Simulation summary

IrCl3 adsorbed on Ir(111) precovered with 7.8 CO per nm², 1.03 nm² cell | RPBE//rev-vdW-DF2 (remark: the same calculation in rev-vdW-DF2 missed its lab check on clean surfaces; the layer rearranges into a higher form than its reference, and a lower one may exist) | adsorption energy E_ads (negative = bound) -0.78 eV
MgO (space group Fm-3m), Re on Mg's site, charge -1, no free-carrier scattering, 1e20 defects/cm³ | r2SCAN + T-matrix and Boltzmann transport (remark: this method missed its lab check on dopants that give free carriers) | κ_L (300 K, defect mass perturbation only) 41.8 W m-1 K-1
GaN (gallium nitride), defect pair of a calcium substitutional on gallium and a gallium self-interstitial, in the q = +2 charge state | r2SCAN meta-GGA (remark: such values missed their lab check, which had only other elements) | Ga 2p binding energy shift relative to defect-free bulk in the initial-state approximation (single atom 1.1 Å from the defect centre) 1.88 eV | mean initial-state Ga 2p binding energy shift of 2 atoms at 3.0 Å from the defect centre, relative to the pristine crystal 1.50 eV | Ga 2p binding energy shift relative to defect-free bulk in the initial-state approximation (single atom 3.2 Å from the defect centre) 1.02 eV | mean initial-state Ga 2p binding energy shift of 2 atoms at 3.3 Å from the defect centre, relative to the pristine crystal 0.88 eV | Ga 2p binding energy shift relative to defect-free bulk in the initial-state approximation (single atom 3.7 Å from the defect centre) 1.02 eV
trigonal Ni2Al3 (space group P-3m1), tantalum diffusion via vacancies, substitutional on the Al site, paired with V_Al | r2SCAN meta-GGA (remark: not checked against measurements; activation energies built on it missed their lab check) | migration barrier within the (001) plane 0.96 eV | upper bound on the 3D migration barrier 1.16 eV | energy of the highest solute–vacancy exchange transition state above the lowest-energy solute–vacancy pair 0.96 eV
clean amorphous InGaZnO4 surface, one impact of a neutral 25 eV Ar atom, perpendicular impact on a slab at 0 K, lateral offsets of 1.57 Å from Ga lying 1.9 Å below the uppermost host atom and 1.76 Å from O lying 2.2 Å below it, depth negative above that atom | r2SCAN molecular dynamics (remark: one trajectory, not a mean; a learned potential made the glass) | slab kinetic energy at 31.7 fs 1.10 eV | slab kinetic energy at 38.5 fs 2.01 eV | slab kinetic energy at 60.5 fs 5.63 eV | slab kinetic energy at 100.4 fs 8.11 eV | slab kinetic energy at 155.4 fs 8.86 eV | slab kinetic energy at 255.9 fs 8.09 eV
the reaction SiH3N(CH3)2* → N(CH3)2* + SiH3* on Si-terminated IrSi(011) (axes b < a < c) precovered with 2.5 CH2CHCH2 per nm², 1.57 nm² cell | harmonic transition-state theory on r2SCAN+rVV10//rev-vdW-DF2 (remark: the same calculation in rev-vdW-DF2 missed its lab check on clean surfaces' barriers; the layer rearranges into a higher form than its reference, and a lower one may exist; it may split as it lands; the path may rise further; only an estimate, as no saddle converged; may be too fast, as any rise to the separated fragments isn't counted) | log₁₀ of the forward rate constant k_f (s⁻¹) at 200 °C 8.7 | log₁₀ of the forward rate constant k_f (s⁻¹) at 300 °C 9.4 | log₁₀ of the forward rate constant k_f (s⁻¹) at 400 °C 9.9
clean (111)A surface of InP with 2×2 reconstruction, reaction Sb2(g) → Sb2* (adsorption of a growth species), 1.80 nm² simulation cell | r2SCAN+rVV10 (remark: not checked against measurements) | E_ad (< 0 for a bound adsorbate) -2.19 eV
cubic BN (F-43m) doped with Sn on 6.25% of the B sites (5.3×10²¹ cm⁻³), regularly spaced neutral dopants, constrained to the pristine r2SCAN cell, no SO coupling | TASK on r2SCAN geometries (remark: the same calculation in HSE06 missed its lab check) | m*_opt (undoped host, rigid bands, same electron concentration) 0.456 m₀ | unscreened ħω_p (undoped host, rigid bands, same electron concentration) 4.01 eV
SiO2 film on (1-100)-oriented 4H-SiC, C atom (bonded to 1 H at 1.10 Å and 3 Si at 1.86 to 1.87 Å; bonded to the added H; 1.1 Å into the 4H-SiC from the interface) at interstitial H (charge 0; spin moment 1 μB; 0.1 Å into the 4H-SiC from the interface) in a stack | PBEsol ΔSCF on HSE06 geometries (remark: atoms' shifts narrowly missed their lab check; one small model of the interface) | C 1s ΔBE, initial-state part (with defect minus without, same atom) -0.42 eV | C 1s ΔBE, final-state part (with defect minus without, same atom) 0.27 eV
corundum (alumina), gold substitutional on aluminum, charge +1, spin 1/2, about C1 symmetry, nucleus: O with 3 Al at 1.90 to 2.08 Å and 1 Au at 2.01 Å, 2.01 Å from the atom with the most spin | HSE06 hybrid DFT | integrated p spin density inside the atomic PAW sphere 0.027 electrons
the reaction C2H4* → 2 CH2* on Rh(100) | harmonic transition-state theory on optB88-vdW//rev-vdW-DF2 (remark: the same calculation in rev-vdW-DF2 missed its lab check on barriers) | log₁₀ of the forward rate constant k_f (s⁻¹) at 200 °C 0.2 | log₁₀ of the forward rate constant k_f (s⁻¹) at 300 °C 2.4 | log₁₀ of the forward rate constant k_f (s⁻¹) at 400 °C 3.9 | log10 of the site-normalized backward rate constant in s⁻¹ at unit coverages, 300 °C 4.5 | log10 of the probability of reaction per surface impingement from the gas at 300 °C -1.8
Mg-doped wurtzite ZnS with Mg on 41.7% of cation sites, relaxed lattice parameters and positions (zero stress), one Zn28Mg20S48 SQS, no configurational averaging | HSE06 hybrid DFT (remark: not checked against measurements) | a-axis lattice parameter 3.913 Å | c-axis lattice parameter 6.361 Å
oxidation of the Si–H bond in the silicon cluster model Si(SiH3)3–H by HO2⁻ in aqueous solution, oxidation by a one-step mechanism, 1 mol dm⁻³ etchant, 6 explicit water molecules added | ωB97M-V/C-PCM//B3LYP-D4 (remark: this method missed its lab check; probably too high, as this functional overestimates saddles with a long O-O bond) | ΔG‡ at 25 °C (maximum rise in G from the reactants or any prior minimum) 97.1 kJ/mol | common logarithm of the transition-state theory (TST) rate per bond per second in 1 molar etchant at 25 °C -4.2
hydroxylated wurtzite ZnO(0001), with 5.6 bridging OH per nm², surface O atom (bonded to 2 H and Zn; donating 2 H bonds to O; 0.6 Å above the adsorbate-free surface's top heavy atom) beside intact adsorbed HfCl4, coverage 0.92 per nm² | HSE06 ΔSCF on r2SCAN+rVV10 geometries (remark: its lab check passed, but had no case like this; the slab has an unscreened polarization field; the slab's own field lowers the top's lines by roughly 0.2 eV against the substrate's; a bond of the surface opens) | BE(O 1s) relative to E_vac of the surface prior to adsorption (single-line experimental calibration) 535.80 eV | O 1s core-level shift with respect to the substrate line 2.69 eV
tetragonal ordered Ge0.25Si0.75 (space group P-4m2), magnesium substitutional on germanium, atomically ordered alloy | DD-RSH-CAM (remark: a charge may not be stable; this method missed its lab check) | E_CBM - E(−2/−1) 0.19 eV
rhombohedral lanthanum aluminate (space group R-3c), tantalum substitutional on lanthanum | DD-RSH-CAM | highest stable charge state 2 e | lowest stable charge state q -1 e
α-quartz SiO2 (10-10) slab, vicinal silanol coverage 7.6 nm⁻², etch step (*O)3Si(OH) + HF(g) + NH3(g) → (*O)3SiF + H2O(g) + NH3(g) (HF replacing OH, with NH3 as the proton's relay), lateral cell size: 1.31 nm² | r2SCAN+rVV10 | ZPE correction to the reaction energy (separated reactants → separated products) 0.00 eV
transfer of the cyclo-C(CHCH3)CHCHCHCHCH ligand from the Ru adatom of Ru(cyclo-C(CHCH3)CHCHCHCHCH)* to the Ru(0001) surface | harmonic transition-state theory on RPBE//rev-vdW-DF2 (remark: an adsorbate's ring lies on the surface, and has nearly left its metal) | log₁₀ of the forward rate constant k_f (s⁻¹) at 200 °C 7.9 | log₁₀ of the forward rate constant k_f (s⁻¹) at 300 °C 8.7 | log₁₀ of the forward rate constant k_f (s⁻¹) at 400 °C 9.2
h-boron nitride, defect pair of nitrogen on the boron site and an interstitial hydrogen atom, at the measured lattice, charge 0, spin 1/2, about Cs symmetry, nucleus: N with 1 H at 1.00 Å and 2 B at 1.42 Å, 2.41 Å from the atom with the most spin | DD-PBE0 on HSE06 geometries | a_iso(¹⁴N) 1.72 MHz | dipolar hyperfine coupling T of ¹⁴N (A∥ = A_iso + 2T) 1.62 MHz | local spin population from Voronoi analysis 0.021 electrons
HfO2 (space group Pca21), F on O's site next to Mg on Hf's site, in its lowest form at each charge | HSE06 hybrid DFT (remark: not checked against measurements) | Ω_rel for q = -3 with E_F at the valence-band maximum 6.8 Å³ | relaxation volume in charge state -3 with the Fermi level at the conduction band minimum 2.6 Å³ | sensitivity of the defect formation energy to biaxial tensile strain in the (001) plane, charge state -3, electron chemical potential at the VBM -11 meV/% | dE^f/dε under [100] uniaxial tension, charge state -3, E_F = E_V 39 meV/%
amorphous oxide of In and Ga in the atomic ratio 1:5, O atom (bonded to 4 Ga at 1.90 to 2.13 Å), defect-free, melt-quenched sample 5 | r2SCAN with semicore states (remark: such values missed their lab check; a learned potential made the glass) | ¹⁷O quadrupolar coupling constant C_Q -2.81 MHz
bixbyite indium oxide (space group Ia-3), defect pair of a hafnium substitutional on indium and an interstitial fluorine atom, charge +1, spin 1/2, on the In site with 6 O at a mean 2.19 Å, about C1 symmetry, nucleus: O with 1 Hf at 2.15 Å and 3 In at 2.19 to 2.22 Å, 2.58 Å from the atom with the most spin | DD-PBE0 on HSE06 geometries (remark: a lower, rearranged state exists) | ¹⁷O Fermi contact term -6.36 MHz | electron–nuclear dipolar coupling constant T for ¹⁷O (A∥ = A_iso + 2T) -7.32 MHz | ¹⁷O C_Q -1.14 MHz | local spin population from Voronoi analysis 0.038 electrons
reaction Al(CH3CH(CH2)CH3)2(dmap)* → Al(CH3CH(CH2)CH3)2* + dmap* on Al/Cu-terminated θ-CuAl2(101), dmap: 1-dimethylamino-2-propoxide | rev-vdW-DF2 (remark: the surface itself rearranges; DFT didn't follow the whole path) | breaking Al-N bond distance at the TS 4.17 Å | magnitude of the TS imaginary frequency with the slab atoms held fixed 40 cm^-1 | transition-state net Bader charge of the adsorbate -0.81 e | zero-point energy contribution to the forward activation barrier -0.08 eV
cubic HfN (hafnium nitride) (space group Fm-3m), suspended (100)-oriented film, 2.25 nm in thickness,, thickness of 10 atomic planes | PBEsol + non-self-consistent spin-orbit coupling on rescaled r2SCAN geometries | electronic density of states at the Fermi energy, N(E_F) 0.305 states/(eV atom)
hexagonal lanthanum oxide, chromium substitutional on lanthanum, total magnetic moment 3 μB for q = 0 and 4 μB for q = -1 | DD-r2SCAN (remark: one vibration describes it poorly; such values missed their lab check) | electron–phonon coupling strength (Huang–Rhys factor) in charge state 0, from the geometry of charge state -1 46 | effective mode energy in charge state 0, one-dimensional 0/-1 configuration coordinate 37 meV | electron–phonon coupling strength (Huang–Rhys factor) in charge state -1, from the geometry of charge state 0 73 | effective mode energy in charge state -1, one-dimensional 0/-1 configuration coordinate 24 meV | emission linewidth at 0 K for electron capture by the 0 charge state 0.41 eV
wurtzite cadmium selenide (space group P6_3mc), interstitial gold atom, optimal growth conditions for doping, Au at 0 eV on a chemical-potential scale where the pure element is 0 | r2SCAN+rVV10 with HSE06 band edges + a hydrogenic model with r2SCAN's band mass (remark: a lower state may be missing; not checked against measurements) | defect formation energy of the 0 charge state for E_F at the valence band edge 1.80 eV
CdTe (F-43m) with Na on 3.12% of the Cd sites (4.5×10²⁰ cm⁻³), periodic array of neutral dopants, at the undoped r2SCAN+rVV10 lattice, no spin-orbit coupling | r2SCAN meta-GGA (remark: the same calculation in HSE06 missed its lab check) | calculated energy gap change due to doping, between the band edges of host character 0.052 eV
cubic TiC (titanium carbide) (space group Fm-3m), interstitial nitrogen atom, minimum-energy configuration, N uptake from N2 gas | RPBE on rescaled r2SCAN geometries (remark: not checked against measurements; the lowest interstitial has a host atom off its site, which may take a high barrier to reach; in the undisturbed crystal it would dissolve less, bind to vacancies much more strongly and perhaps move faster) | E_sol (no ZPE) 1.41 eV | heat of solution with the ZPE correction calculated in r2SCAN 1.44 eV
diamond cubic Si (space group Fd-3m), Au on Si's site next to interstitial O, in its lowest form at each charge | DD-r2SCAN | minimum principal component of the elastic dipole tensor for q = 0 (positive = expansive) 0.0 eV | middle principal value of the elastic dipole tensor P_ij at q = 0 (positive = expands the crystal) 4.7 eV | elastic dipole tensor, max. principal value (q = 0, > 0 for expansion) 20.2 eV
Zn-O bond cleavage in Zn(OH)(H2O)2-OZn(OH)(H2O)2 (a cluster model for In, Ga, Zn or Sn oxides such as IGZO or ITO) by aqueous H2SO4, route starting with metal binding of the new group, in 1 M pre-associated etchant with 3 extra explicit solvent waters | PBE0-D3(BJ)/SMD//B3LYP-D4 (remark: this method missed its lab check; the change with temperature is unreliable; the metal has fewer neighbors than in many solids, so may react far more easily than its film; the metal may hold too few waters; ωB97M-V's barriers on metals are below measured ones; forms with a further bridge, which can be much lower, were left out) | log10 of the pseudo-first-order Eyring rate constant per bond in s⁻¹ at 80 °C and 1 mol/L preassociated etchant 8.7
β-silicon nitride (space group P6_3/m), erbium substitutional on silicon, in the q = -1 charge state | PBEsol (partly with r2SCAN force constants) + T-matrix (remark: not checked against measurements; the defect's scattering is probably a little low; a charged defect's resonance can depend on the cell's size; this method makes the pure crystal's conductivity far too high) | lowest resonance frequency of phonon scattering from scattering phase shifts, sharp and broad resonances alike 2.2 THz
interstitial O near the interfaces of Hf0.5Zr0.5O2 over SiO2 on Si(001), 0.2 Å into the amorphous SiO2 from interface 3, the second interface of SiO2 with Hf0.5Zr0.5O2, bonded to 1 Hf + 2 Si at charge -2 | HSE06 hybrid DFT (remark: one site in one model; shallow levels aren't counted) | defect charge stable across the Si bandgap -2 e